First-principles data

1. Pb2ErNbO6 in Fm-3m: r²SCAN heat of formation -2.43 eV/atom
2. orthorhombic hafnium disulfide (HfS2) in Pca21: r²SCAN heat of formation -1.68 eV/atom
3. cubic Mg1 Ru2 Ta1 in Fm-3m: HSE06 heat of formation -0.51 eV/atom
4. SnGeSeTe in R3m: r²SCAN (remark: doubtful: it includes the strain energy of another functional's geometry) heat of formation -0.19 eV/atom